| formula | space group | case | theory | remark | result |
|---|---|---|---|---|---|
| RhCo | R-3m, rhombohedral | (10-10) face, film 5.3 angstroms in thickness | DFT-r2SCAN | - | density of electronic states g(E) within roughly 0.2 eV on either side of the Fermi level 0.928 states/eV per atom; spin polarisation near the Fermi level -47.30 %; largest local spin magnetic moment μ_spin 2.252 Bohr magnetons |
| VSe2 | P-3m1, trigonal | two-dimensional structure, 4-layer slab | DFT (LDA) | not the ground state | density of electronic states g(E) within roughly 0.2 eV on either side of the Fermi level 0.763 states/eV per atom; largest local spin magnetic moment μ_spin 0.001 Bohr magnetons |
| PdNiSi | P3m1, trigonal | - | DFT-PBEsol | - | density of electronic states g(E) within roughly 0.2 eV on either side of the Fermi level 0.499 states/eV per atom |
| La2Co3 | Cmce, orthorhombic | (110) face, film 8.5 angstroms in thickness | DFT-PBEsol | - | density of electronic states g(E) within roughly 0.2 eV on either side of the Fermi level 1.014 states/eV per atom; spin polarisation near the Fermi level -38.99 %; largest local spin magnetic moment μ_spin 1.113 Bohr magnetons |
| Ru | - | (0001) surface slab, approx. thickness 9 Å, Rh instead of the outermost Ru | PBEsol+SOC | - | density of electronic states g(E) within roughly 0.2 eV on either side of the Fermi level 1.260 states/eV per atom |
| WMo | Cmmm, orthorhombic | - | WC+SOC | - | density of electronic states g(E) within roughly 0.2 eV on either side of the Fermi level 0.533 states/eV per atom; mean Fermi velocity ⟨v_F⟩ 7.463 10⁵ m/s |
| TaRu2Al | P4/mmm | (110) surface, 8.7 Å film | DFT-PBE | - | density of electronic states g(E) within roughly 0.2 eV on either side of the Fermi level 0.577 states/eV per atom |
| TaNb2N3 | Cm | (010) surface, 5.9 Å film | DFT-PBEsol | - | density of electronic states g(E) within roughly 0.2 eV on either side of the Fermi level 0.612 states/eV per atom |
| Mg2PtSi | P63/mmc, hexagonal | - | DFT-PBE | - | density of electronic states g(E) within roughly 0.2 eV on either side of the Fermi level 0.221 states/eV per atom |
| Au5Ag | C2/m, monoclinic | (100) face, film 21.5 angstroms in thickness | DFT-PBE | - | density of electronic states g(E) within roughly 0.2 eV on either side of the Fermi level 0.307 states/eV per atom |
| In2CO | R3m, rhombohedral | - | DFT-PBEsol | - | density of electronic states g(E) within roughly 0.2 eV on either side of the Fermi level 0.213 states/eV per atom |
| Sr2AgO4 | I4/mmm | (001) surface, 12.5 Å film | AM05 | doubtful | density of electronic states g(E) within roughly 0.2 eV on either side of the Fermi level 0.216 states/eV per atom |
| FePd | R-3m, rhombohedral | (11-20) face, film 6.7 angstroms in thickness | DFT (LDA) | - | density of electronic states g(E) within roughly 0.2 eV on either side of the Fermi level 1.017 states/eV per atom; spin polarisation near the Fermi level -55.98 %; largest local spin magnetic moment μ_spin 3.145 Bohr magnetons |
| gamma-TiCu | P4/nmm, tetragonal | (001) face, film 5.8 angstroms in thickness | DFT-PBEsol | - | density of electronic states g(E) within roughly 0.2 eV on either side of the Fermi level 2.279 states/eV per atom |
| In6Al | - | (100) surface slab, approx. thickness 12 Å, Mg instead of the outermost In | DFT-PBE | doubtful | density of electronic states g(E) within roughly 0.2 eV on either side of the Fermi level 0.419 states/eV per atom |
| L12 Pt3Zn | - | (111) face, film 6.7 angstroms in thickness | r²SCAN+rVV10 | - | density of electronic states g(E) within roughly 0.2 eV on either side of the Fermi level 0.903 states/eV per atom |
| D0a TaNi3 | - | - | DFT-PBEsol | - | density of electronic states g(E) within roughly 0.2 eV on either side of the Fermi level 0.640 states/eV per atom |
| TiS2 | P-3m1, trigonal | two-dimensional structure, 2-layer slab | vdW-DF2 | doubtful: the average over energy may be far from the value at the Fermi level itself, and can even change the other way | density of electronic states g(E) within roughly 0.2 eV on either side of the Fermi level 0.121 states/eV per atom |
| In | Im-3m, cubic | (110) face, film 13.4 angstroms in thickness | LDA (VWN) | doubtful | density of electronic states g(E) within roughly 0.2 eV on either side of the Fermi level 0.535 states/eV per atom |
| NbPt2 | Immm, orthorhombic | (001) face, film 16.9 angstroms in thickness | DFT-PBE | - | density of electronic states g(E) within roughly 0.2 eV on either side of the Fermi level 0.770 states/eV per atom |
| TiMoRe2 | Fm-3m, cubic | (110) face, film 6.6 angstroms in thickness | DFT-PBEsol | - | density of electronic states g(E) within roughly 0.2 eV on either side of the Fermi level 1.108 states/eV per atom |
| W4SeTe7 | Pm, monoclinic | two-dimensional structure, 2-layer slab | optB86b-vdW | - | density of electronic states g(E) within roughly 0.2 eV on either side of the Fermi level 0.221 states/eV per atom |
| MgNi2Ga | Fm-3m, cubic | (110) face, film 8.3 angstroms in thickness | DFT-PBEsol | - | density of electronic states g(E) within roughly 0.2 eV on either side of the Fermi level 0.508 states/eV per atom |
| Ag2Cd | Immm | (001) surface, 9.0 Å film | DFT-PBEsol | - | density of electronic states g(E) within roughly 0.2 eV on either side of the Fermi level 0.282 states/eV per atom |
| rock-salt TaC | Fm-3m | (110) surface, 14.1 Å film | r²SCAN+D3(BJ) | - | density of electronic states g(E) within roughly 0.2 eV on either side of the Fermi level 0.354 states/eV per atom |
| RuIrGaAl | P4mm, tetragonal | - | MS2 | - | density of electronic states g(E) within roughly 0.2 eV on either side of the Fermi level 0.351 states/eV per atom; mean Fermi velocity ⟨v_F⟩ 6.191 10⁵ m/s |
| Hf2CSi | Pmn21, orthorhombic | - | r²SCAN+rVV10+SOC | - | density of electronic states g(E) within roughly 0.2 eV on either side of the Fermi level 0.409 states/eV per atom |
| RuIr5 | C2/m, monoclinic | (010) face, film 16.2 angstroms in thickness | DFT (LDA) | - | density of electronic states g(E) within roughly 0.2 eV on either side of the Fermi level 1.042 states/eV per atom |
| Ni3Si | Pm-3m | (111) surface, 10.0 Å film | RPBE | - | density of electronic states g(E) within roughly 0.2 eV on either side of the Fermi level 0.940 states/eV per atom |
| Au3CuIn2 | P4mm, tetragonal | - | WC | - | density of electronic states g(E) within roughly 0.2 eV on either side of the Fermi level 0.301 states/eV per atom |
| PdNiSi2 | Pmc21, orthorhombic | (010) face, film 17.5 angstroms in thickness | DFT-PBE | - | density of electronic states g(E) within roughly 0.2 eV on either side of the Fermi level 0.412 states/eV per atom |
| rock-salt HfN | Fm-3m | - | DFT-PBEsol | - | density of electronic states g(E) within roughly 0.2 eV on either side of the Fermi level 0.312 states/eV per atom; mean Fermi velocity ⟨v_F⟩ 10.72 10⁵ m/s |